Calculated properties

* monoclinic Ni-Cu compound NiCu in #12, (001) facet, slab thickness = 12.6 Å: AM05 E_vac − E_F 4.52 eV
* tetragonal barium titanate in #99: HSEsol computed widest DOS gap near the Fermi level E_F 3.239 eV, computed ε(lowest unoccupied) − ε(highest occupied) 3.239 eV; vs lab value: band gap = 3.2 eV (undoped)
* 2H-indium arsenide, (10-10) facet, slab thickness = 11.1 Å: PBEsol electron affinity χ 4.29 eV; vs lab value: InAs (cubic, F-43m): electron affinity = 4.9 eV
* monoclinic zirconium tantalum niobium nitride (ZrTa2Nb3N6) in #8, neutral Zr-on-Ta antisite (ZrTa) (site 1 of 2), 36 atoms per supercell: r2SCAN density of states N(E) averaged over approximately E_F ± 0.4 eV 0.286 states/eV per atom
* monoclinic iridium platinum nickel silicide (IrPt2Ni5Si8) in #6, neutral Pt-on-Ni antisite (PtNi) (site 2 of 5), 32 atoms per supercell: PBEsol density of states N(E) averaged over approximately E_F ± 0.4 eV 0.260 states/eV per atom
* cubic Nb-Al-Sn compound Nb6AlSn in #200: PBEsol (remark: doubtful: the cell and its end members may not have kept one structure) mixing energy relative to Nb3Al and Nb3Sn in the Pm-3n structure 4.891 meV per atom
* monoclinic indium gallium aluminum nitride (In3Ga4AlN8) in #6, C at the N position (CN) (site 4 of 8), doped with 12.5% carbon: HSE06 computed widest DOS gap near the Fermi level E_F 0.596 eV, computed ε(lowest unoccupied) − ε(highest occupied) 0.000 eV
* orthorhombic W-Nb compound WNb3 in #47, Re at the Nb position (ReNb) (site 2 of 3), -0.8% equibiaxial strain in (100) ∥ cubic {110}, replacing 1 in every 24: r2SCAN density of states N(E) averaged over approximately E_F ± 0.4 eV 0.890 states/eV per atom